Calculated properties

When Pd in place of one Rh atom in the top plane of the stepped Rh(211) surface is calculated with r²SCAN+rVV10 on rescaled rev-vdW-DF2 geometries (remark: the same calculation in rev-vdW-DF2 missed its lab check on pure metals; the slab may have a lower magnetic state), the substitution energy of Pd for Rh relative to bulk Pd and bulk Rh is -0.42 eV and the segregation energy E_seg with respect to the same type of site at a depth of 4.5 Å (negative if this site is favoured) is -0.74 eV.

When diffusion of the interstitial C along the coincidence interface of NiAl(110) with Ta-terminated WC-type TaN(0001) (matched at 13:20 surface cells, rotated by 16.1°, TaN strained by 1.5% and -0.6%) is calculated with r2SCAN meta-GGA (remark: this method missed its lab check; an idealized interface), the defect segregation energy, E_seg, from the NiAl bulk to the boundary (negative for attraction) is -3.01 eV.

When the gas-phase ligand exchange WH2Cl4 + SiH4 → WH3Cl3 + SiH3Cl is calculated with r²SCAN-D4//ωB97X-D3(BJ) (remark: not checked against measurements), the Δ_rH(298 K) is -32.9 kJ/mol.

When an In atom (with a share of the trapped electrons; neighbours O at 2.08, 2.18 and 2.22 Å; nearest metal Zn at 2.97 Å; 5.04 Å from the defect) at an O vacancy holding one H (charge -1; as H on metal; the missing O was bonded to 1 In and 2 Zn; nearest metals Zn at 1.7 Å, Zn at 1.9 Å, In at 2.1 Å, Zn at 3.3 Å and Zn at 3.5 Å) in amorphous In-Zn mixed oxide with a molar In-to-Zn ratio of 1:1 is calculated with r²SCAN ΔSCF (remark: not checked against measurements; a learned potential made the glass; it may ionize in a larger cell; metals trap two of the electrons, and in HSE06 such forms are almost never as stable as charge +1; without the cell's charged background, about 0.2 eV higher per unit of positive charge), the XPS chemical shift ΔE_b of the In 3d level relative to its mean in the defect-free film is -0.86 eV.

We ran PBEsol ΔSCF on r²SCAN+rVV10 geometries on a C atom (bonded to H and 2 C) of intact adsorbed PhSH on bare Co(0001) slab (at a coverage of 1.19/nm²) (remark: not checked against measurements; at best metastable, as a reacted form is lower) and found that its core-level C 1s binding-energy shift (relative to C bonded to H and 2 C in gaseous PhSH, 1.39 and 1.39 Å from its heavy neighbours, after adding the adsorbate-free surface's work function) is -0.31 eV.

When interstitial H near the interface of SiO2 on relaxed Si0.25Ge0.75(001) (8.6 Å inside Si0.25Ge0.75 from interface 1, neighbours 1 Ge + 1 Si (charge +1) and 1 Si (charge -1)) is calculated with HSE06 hybrid DFT (remark: one site in one model; this method missed its lab check), the thermodynamic charge transition level ε(+1/-1) referenced to the Si0.25Ge0.75 valence band maximum is 0.33 eV, the trap level (+1/-1) below E_C of Si0.25Ge0.75 is 0.51 eV, the Fermi level above the amorphous SiO2 VBM at which charge states +1 and -1 have equal formation energy is 4.70 eV and the E_CBM(a-SiO2) − ε(+1/-1) is 2.78 eV.

We ran LC-ωPBE-D3(BJ)/SMD//B3LYP-D4 on the aqueous cleavage of the Si-O bond of SiF3-OSi(OH)3 (a cluster model of SiO2) by HF (2 further explicit waters, etchant at 1 mol/L, associative path) (remark: this method missed its lab check) and found that its largest free energy barrier at 25 °C measured from the reactants or any preceding minimum is 43.9 kJ/mol and its log10 k (Eyring, per bond, k in s⁻¹, 25 °C, 1 M etchant) is 5.1.

When the (Zr_Hf + Si_Hf) complex in o-HfO2 [Pca21, #29] (charge +1, spin 1/2, about C1 symmetry, nucleus: Hf with 7 O at 2.01 to 2.48 Å, 2.48 Å from the atom with the most spin) is calculated with DD-PBE0 on HSE06 geometries (remark: the electron may be partly the host's own), the ∫(ρ↑ − ρ↓) dV over the atom's Voronoi cell is -0.004 electrons.

We ran HSE06 hybrid DFT on In replacing Al near the interface of an amorphous Al2O3 layer on amorphous InGa3Zn2O8 (z = 0.0 Å into a-InGa3Zn2O8 (z = 0 at interface 2), bonding neighbors: 4 O) (remark: one site in one model; this method missed its lab check) and found that its isotropic O-17 hyperfine coupling constant of the atom with the largest spin density, charge state +1 is -59.1 MHz.

We ran RPBE on rescaled rev-vdW-DF2 geometries on Pd_Si in NiSi(010) (Ni/Si-terminated, site depth 1.6 Å) (crystal axes b, a, c in order of increasing length) (remark: the same calculation in rev-vdW-DF2 missed its lab check on pure metals; a host atom moved far off its site) and found that its substitution energy of Pd for Si relative to bulk Pd and bulk Si is 0.58 eV and its segregation energy E_seg with respect to the same type of site at a depth of 5.0 Å (negative if this site is favoured) is -0.78 eV.

We ran r2SCAN meta-GGA on F on O's site next to Ta on Hf's site in HfZrO4 [Pc] (an ordered alloy, in its lowest form at each charge) (remark: the pair may not be bound; not checked against measurements) and found that its relaxation volume for q = +1, E_F at the VBM is -1.0 Å3 and its relaxation volume ΔV_rel of the +1 charge state, Fermi energy at the conduction band edge is 1.1 Å3.

We ran LC-ωPBE-D3(BJ)/SMD//B3LYP-D4 on water attack on GeH3-OH with Ge–O bond rupture under aqueous conditions (3 additional explicit water molecules, pure water, associative mechanism) (remark: this method missed its lab check; in ωB97M-V/SMD it lies below a neighboring minimum, so is no barrier from that side) and found that its Gibbs energy change at 25 °C on going from the separated reactants to transition state 1 (Ge-O formation accompanied by 2 H transfers) is 92.9 kJ/mol.

We ran HSE06 hybrid DFT on C on Si's site near the interface of nitrided SiO2 on the polar faces of 4H-SiC (0.7 Å into the 4H-SiC from interface 1, the Si face, (0001), of 4H-SiC against nitrided SiO2) (remark: one site in one model; this method missed its lab check) and found that its Fermi level above the 4H-SiC VBM at which charge states +1 and 0 have equal formation energy is 0.36 eV and its Fermi level above the 4H-SiC VBM at which charge states 0 and -2 have equal formation energy is 3.12 eV.

When gaseous Sc(iPr)Cl2 (name: dichloro(isopropyl)scandium) is calculated with ωB97M-V//ωB97X-D3(BJ) (remark: not checked against measurements), the IE_v is 8.82 eV, the adiabatic ionisation energy to the rearranged cation is 8.01 eV, the vertical electron affinity EA_v is 0.68 eV, the adiabatic electron affinity (anion optimises to a rearranged structure) is 1.20 eV and the vertical detachment energy of the rearranged negative ion is 1.59 eV.

When *CH3OH → *CH3O + *H on C2H5*-precovered Ru(0001), 5.9 C2H5* nm⁻² (in-plane cell area 1.02 nm²) is calculated with RPBE//rev-vdW-DF2, the reverse E_a relative to isolated adsorbed products is 1.04 eV and the transition-state energy relative to the gas-phase reactant is 1.62 eV.

When gaseous Pt(PF3)2 is calculated with PBE0-D3(BJ), the total dipole moment is 0.56 D.